According to hybrid DFT (HSE06), the point defect Va_In in cubic In₂O₃ (on the In site with 6 O neighbours at a mean 2.19 Å, net spin 0 μB at charge -1 and 1 μB at charge -2, in a metastable form at charge -1) (remark: one charge is never the lowest (negative U); a lower electronic state was found; other motions may carry the capture; the carrier changes its orbital on the way; such barriers missed their lab check, and real ones can be far lower) has a Marcus barrier for electron capture in charge state -1 of 1.86 eV.

According to DFT (r2SCAN), Sr on Ga's site in wurtzite GaN in P63mc (net spin 2 μB at charge +1 and 1 μB at charge 0) (remark: the carrier changes its orbital on the way; one charge would lose its carrier to a band; from an extrapolated curve; such barriers missed their lab check, and real ones can be far lower) has a Marcus activation energy for hole capture by the defect in charge state 0 of 0.12 eV.

According to DD-r2SCAN, the point defect Re_Si in α-quartz SiO₂ in P3₂21 (net spin 1 μB at charge 0 and 2 μB at charge -1, in a metastable form at charge -1) (remark: a lower electronic state was found; such barriers missed their lab check, and real ones can be far lower) has a Marcus barrier for electron capture in charge state 0 of 0.49 eV.

At the hybrid DFT (HSE06) level, the point defect Co_Si in 4H-SiC (on the hexagonal site of Si, net spin 1 μB at charge 0 and 2 μB at charge -1, in a metastable form at charge -1) (remark: such barriers missed their lab check, and real ones can be far lower) shows a Marcus barrier for electron capture in charge state 0 of 1.71 eV and a Marcus activation energy for hole capture by the defect in charge state -1 of 0.65 eV.

At the hybrid DFT (HSE06) level, the point defect S_Si in Si-I (net spin 0 μB at charge +2 and 1 μB at charge +1) (remark: such barriers missed their lab check, and real ones can be far lower) shows a Marcus activation energy for hole capture by the defect in charge state +1 of 2.24 eV.

At the DFT (r2SCAN) level, P on O's site in monoclinic HfO2 in P21/c (on the O site with 3 Hf neighbours at a mean 2.08 Å, net spin 0 μB at charge +7 and 1 μB at charge +6) (remark: it has rearranged away from the named sites; one charge is never the lowest (negative U); an unsure charge correction; such barriers missed their lab check, and real ones can be far lower) shows a Marcus barrier for electron capture in charge state +7 of 0.06 eV.

According to hybrid DFT (HSE06), the (Ga_Ge–Va_Ge) defect complex in diamond-cubic Ge in Fd3̄m (net spin 0 μB at charge -1 and 1 μB at charge -2) (remark: the spin is unsure; depends on the cell's size; such barriers missed their lab check, and real ones can be far lower) has a Marcus barrier for electron capture in charge state -1 of 0.85 eV.

According to DD-r2SCAN, the point defect Te_O in baddeleyite (ZrO₂) (on the O site with 4 Zr neighbours at a mean 2.21 Å, net spin 0 μB at charge +4 and 1 μB at charge +3) (remark: it has rearranged away from the named sites; one charge is never the lowest (negative U); an unsure charge correction; such barriers missed their lab check, and real ones can be far lower) has a Marcus barrier for electron capture in charge state +4 of 0.23 eV.

According to hybrid DFT (HSE06), the point defect As_O in beta-Ga₂O₃ in C2/m (on the O site with 3 Ga neighbours at a mean 1.87 Å, net spin 0 μB at charge +1 and 1 μB at charge 0, in a metastable form at charge 0) (remark: one charge is never the lowest (negative U); the host also self-traps holes; from an extrapolated curve; such barriers missed their lab check, and real ones can be far lower) has a Marcus activation energy for hole capture by the defect in charge state 0 of 0.60 eV.

According to DFT (r2SCAN), the point defect Mn_Si in zinc-blende Si₀.₅Ge₀.₅ (an ordered alloy, net spin 3 μB at charge 0 and 4 μB at charge -1) (remark: may be a broken-symmetry spin state; such barriers missed their lab check, and real ones can be far lower) has a Marcus barrier for electron capture in charge state 0 of 0.76 eV and a Marcus activation energy for hole capture by the defect in charge state -1 of 0.40 eV.

At the DFT (r2SCAN) level, Si on N's site next to a vacancy of N in beta-Si3N4 in P63/m (on the N site with 3 Si neighbours at a mean 1.73 Å and the N site with 3 Si neighbours at a mean 1.74 Å, net spin 0 μB at charge +2 and 1 μB at charge +1, in a metastable form at charge +1) (remark: such barriers missed their lab check, and real ones can be far lower) shows a Marcus barrier for electron capture in charge state +2 of 0.99 eV, a height of the crossing point above the initial-state minimum in the configuration coordinate diagram, hole capture at q = +1 of 0.52 eV and a Marcus activation energy for hole capture by the defect in charge state +1 of 0.41 eV.

At the DD-r2SCAN level, the point defect Pd_Al in alpha-Al₂O₃ (net spin 1 μB at charge 0 and 2 μB at charge -1) (remark: such barriers missed their lab check, and real ones can be far lower) shows a Marcus activation energy for hole capture by the defect in charge state -1 of 1.17 eV.